- m-ZrO2, Si–vacancy defect pair (Si_Zr–V_O), charge 0, on the O site with 3 Zr at 2.05 to 2.16 Å, atom: Zr with 6 O at 2.02 to 2.18 Å, 2.2 Å from the defect: r2SCAN ΔSCF (remark: such values missed their lab check, which had only other elements) Zr 3d binding energy shift with respect to the pristine bulk 0.09 eV, initial-state Zr 3d binding-energy shift with respect to the pristine crystal 0.29 eV, final-state contribution to the Zr 3d core-level shift relative to the perfect crystal -0.20 eV
- C-type Y2O3, Zr–vacancy defect pair (Zr_Y–V_O), charge +1, on the Y site with 6 O at 2.25 to 2.33 Å, atom: Zr with 5 O at 2.08 to 2.22 Å, part of the defect: PBEsol ΔSCF on r2SCAN geometries (remark: such values missed their lab check, which had only other elements) Zr 3d core-level shift with respect to Zr_Y in the +1 charge state -0.89 eV
- orthorhombic Hf0.5Zr0.5O2 between W(001) electrodes, Zr atom (bonded to 6 O at 2.07 to 2.53 Å and 1 H at 2.31 Å; bonded to the added H; 2.5 Å into the orthorhombic Hf0.5Zr0.5O2 from the electrode's outer plane that the polarization points away from) at interstitial H (1.5 Å into the orthorhombic Hf0.5Zr0.5O2 from the electrode's outer plane that the polarization points away from) in a stack: LAK ΔSCF on r2SCAN geometries (remark: atoms' shifts narrowly missed their lab check; one small model of the interface; without the defect, a final state screened by an electron from the metal, up to 1 eV under the poorly screened one; a final state screened by an electron from the metal, up to 1 eV under the poorly screened one) Zr 3d CLS vs. the same atom with the defect absent 0.25 eV
- orthorhombic Hf0.5Zr0.5O2(100)/amorphous SiO2 stack, Zr atom (bonded to 6 O at 1.96 to 2.43 Å; 2.6 Å from the defect's centre; 1.5 Å into the orthorhombic Hf0.5Zr0.5O2 from the interface) at an O vacancy with added 2 H (charge +4; 0.4 Å into the amorphous SiO2 from the interface) in a stack: HSE06 ΔSCF (remark: atoms' shifts narrowly missed their lab check; one small model of the interface; the alloy is an ordered stand-in; the passivant doesn't stay bonded at the defect) ΔEB(Zr 3d) relative to the mean defect-free o-Hf0.5Zr0.5O2 line 1.67 eV